Formula  System  Functional  Longest distance from O to its first shell of neighbours [Å]  Mean transverse strain [%]
H-LaBO₃  uniaxially strained by +1% along [001]  GGA-PBE  1.384  -0.226